Simulation summary

We ran r2SCAN on tetragonal Al4CoFe2 (I4/mmm) and found that its modulus of rigidity (G) is 79 GPa and its Young's modulus E is 193 GPa. When orthorhombic Pd2Mg (013) (Pnma) is calculated with r2SCAN, the work function is 4.39 eV. We ran r2SCAN on PrHgTl (P-62m) and found that its ΔHf is -0.45 eV atom⁻¹. When a dilute Si solute in rocksalt TiC is calculated with r2SCAN, the solution energy of Si on the C site is 2.53 eV, the ΔH_sol(Si on C site) at saturation is 3.15 eV and the misfit volume of substitutional silicon on the carbon sublattice is 11.0 Å^3. When monoclinic Ga31CrSb24As8 (Cm) is calculated with r2SCAN+rVV10 (remark: the magnetic order is undecided), the largest atom-resolved magnetic moment is 3.19 μ_B, the net magnetization is 0.00 T, the unsigned degree of spin polarisation at EF is 0.00 % and the FM stabilisation energy against the most favourable competing order is -4 meV per magnetic atom. We ran r2SCAN on the (001) surface of CoPdSi (P4/nmm) and found that its ΔE_H2O* (r2SCAN) is -0.52 eV, its ΔE_NH3* (r2SCAN) is -0.68 eV and its ΔEad(H2O) − ΔEad(NH3) from DFT with r²SCAN is 0.161 eV. When tetragonal Ga2Th (I4_1/amd) is calculated with r2SCAN, the bulk modulus B is 103 GPa. We ran r2SCAN on monoclinic CaSiO3 (11-1) (C2/c) (remark: perhaps lowered by a distortion) and found that its surface energy is 0.76 J/m^2. We ran r2SCAN+rVV10 on tetragonal InMg2AgTe4 (I-42m) and found that its magnetic moment per atom is 0.00 μ_B/atom. We ran r2SCAN on YMgO (Cmce) and found that its calculated band gap is 0.00 eV. We ran r2SCAN on hexagonal InHg5Dy3 (P6_3/mcm) and found that its V/N is 23.9 Å³/atom. We ran RPBE on the (010) surface of BaIrAs2 (Cmcm) and found that its adsorption energy of atomic hydrogen at the GGA-RPBE level is -0.51 eV, its ΔE_OH* (RPBE) is -0.55 eV and its RPBE adsorption energy of H relative to that of OH is 0.04 eV. When tetragonal In2Zn5Te8 (I-4m2) (start: r²SCAN) is calculated with GW (G₀W₀@r2SCAN), the calculated band gap is 1.75 eV. When rhombohedral Ho4Ba3O9 (02-27) (R32) is calculated with band alignment in G0W0 (on r2SCAN's bands) (remark: 4f levels left out), the ionisation energy of the most stable surface (G₀W₀) is 5.55 eV and the G0W0 electron affinity of the most stable surface is 0.32 eV. We ran r2SCAN on monoclinic Ti4Ni15O24 (Cm) and found that its magnetic moment per atom is 0.00 μ_B/atom. We ran r2SCAN+rVV10, against HSE06's band edges on the point defect K_i in rhombohedral In7Te10 (R32) and found that its EC − ED is 0.16 eV, its acceptor charge transition level referenced to the VBM is 1.56 eV and its energy separation between the deepest defect level and the nearest band edge is 0.16 eV. When Cu3NiO6 (P2/m) is calculated with r2SCAN, the magnetic moment per atom is 0.00 μ_B/atom. We ran r2SCAN on orthorhombic Ta2ZrN (Cmmm) and found that its calculated density is 12.28 g/cm3, its cohesive energy Ec is 7.45 eV atom⁻¹ and its N(EF) is 0.523 per eV per atom. We ran PBEsol on orthorhombic InNi2Y2 (041) (Cmmm) (nonmagnetic calculation) and found that its work function is 3.59 eV. We ran r2SCAN+rVV10 on tetragonal HgBa2 (I4/mmm) and found that its bulk modulus B is 18 GPa. When hexagonal ReB2 (10-10) is calculated with r2SCAN, the surface energy is 3.38 J/m^2. We ran r2SCAN+rVV10 on Nd5Sb4Te (I4/m) and found that its ΔHf is -1.54 eV atom⁻¹. When monoclinic Ti2CaF10 (P2_1/m) is calculated with PBE0, the ΔHf is -3.71 eV atom⁻¹. When the (210) surface of D03 Fe3Ga (Fm-3m) is calculated with r2SCAN, the work function is 4.36 eV. We ran r2SCAN on thortveitite-type Sc2Ge2O7 and found that its energy gain upon hole self-trapping is 1.42 eV and its depth of the in-gap state of the self-trapped hole is 3.14 eV. We ran r2SCAN on monoclinic Ta2Zr2C3 (C2/m) and found that its bulk modulus B is 220 GPa. When hexagonal Fe3Zr2Ge (P6_3/mmc) is calculated with PBEsol, the calculated band gap is 0.00 eV. When hexagonal CoMoP2 (10-10) (P6_3/mmc) (nonmagnetic calculation) is calculated with PBEsol, the surface energy is 2.26 J/m^2. When the point defect F_i in pseudowollastonite-type SrGeO3 is calculated with the study of a defect (r2SCAN, against HSE06's band edges), the defect formation energy at mid-gap under the most favorable growth conditions is 1.11 eV and the formation energy of the interstitial with the Fermi level at midgap, referenced to the pure element is -2.25 eV. When CuAu-type GaInAs2 is calculated with HSE06 with spin-orbit coupling where it matters, averaged at 300 K, over all directions, the average hole effective mass (HSE06) is 0.40 m₀. When hexagonal InV2N (P6_3/mmc) is calculated with r2SCAN, the bulk modulus B is 133 GPa. We ran r2SCAN+U with 0 eV on Fe on orthorhombic Fe4Bi2O9 (100) (Pbam) (on: cation, u: Fe 0) and found that its NH3 adsorption energy at a metal or metalloid cation site is -0.72 eV.